Simulation summary

## LiSn2Cl5 (space group P1)
PBEsol results
volume: 26.9 Å³ per atom

## GeSSe (space group P21/m)
rev-vdW-DF2 results
volume: 21.7 Å³ per atom

## Rb₂AcBiS₄ (space group P2/m), at 4 GPa
DD-RSH-CAM results
computed band gap: 3.15 eV

## SrB₂Se₄ (space group Cccm)
revPBE0 results
computed smallest direct gap: 3.467 eV